{"compound": "yttrium orthoniobate (YNbO₄)", "space_group": "No. 13", "system": "lead substitutional on yttrium (PbY), 1 in 4", "method": "DFT-PBEsol", "substitutional energy [eV]": 7.90}
{"compound": "In2PAs", "space_group": "Pmn21", "system": "Sb substituting for As, 1 in 8", "method": "PET-OMat-S (machine-learned potential)", "substitutional energy [eV]": 0.44}
{"compound": "rutile-type rhodium(IV) oxide (100)", "system": "6.7 Å film", "method": "DFT-PBEsol", "γ_surf [J/m^2]": 1.76}
{"compound": "tantalum diarsenide (TaAs₂)", "space_group": "No. 12", "system": "(100)-oriented surface, 4.1 Å film", "method": "DFT-r2SCAN", "nearest-neighbor distance averaged over all atoms [angstrom]": 2.595, "distance between the top and bottom atomic planes of the slab [angstrom]": 3.328, "shortest interatomic contact [angstrom]": 2.538}